DFT results

Q: What does transition-state theory on HSE06-D3(BJ)//r2SCAN+rVV10 give for the etch step (*Ge)3GeH + HF(g) + NH3(g) → (*Ge)3GeF + H2(g) + NH3(g) (HF replacing H, with NH3 as the proton's relay) on hydrogen-terminated germanium (111) with one Ge-H bond per top-layer atom (cell area 1.25 nm²) (remark: r2SCAN+rVV10 missed its lab check on barriers)?
A: The log10 of the rate constant of crossing the barrier in s⁻¹ (from the adsorbed state, 25 °C) is -10.5, the log10 of the rate constant of crossing the barrier in s⁻¹ (from the adsorbed state, 250 °C) is -1.0 and the log10 of the rate constant of crossing the barrier in s⁻¹ (from the adsorbed state, 600 °C) is 4.0.

Task: estimate the LC-ωPBE-D3(BJ)/SMD//B3LYP-D4 result for the aqueous reaction H2O2 + GeH2(SiH3)2 → H2O + GeH(OH)(SiH3)2 (undissociated molecules at 1 mol/L in pure water, no explicit solvent) (remark: checked against only a few measurements).
Answer: Gibbs energy of reaction at 25 °C -346.3 kJ/mol

Task: estimate the r2SCAN+rVV10 on rev-vdW-DF2 geometries result for an ordered monolayer of the carboxylic acid C9H18O2 (R-COOH → RCOO* + ½ H2, R = octyl) on clean Au(111) single-crystal surface (areal density 5.49 nm⁻², 2-molecule supercell) (remark: this kind of calculation missed its lab check; such changes were mostly too negative; without the herringbone reconstruction).
Answer: change in work function on coating -0.87 eV

Q: What does r2SCAN with HSE06 band edges give for W at an interstitial site in rhombohedral PZT 50/50 in R3m (at the chemical-potential limit giving the lowest formation energy, Δμ(W) = -2.56 eV (elemental reference)) (remark: a lower state may be missing; not checked against measurements)?
A: The formation energy with Fermi level at valence band top (charge -1) is 10.64 eV and the formation energy with Fermi level at valence band top (charge -2) is 14.06 eV.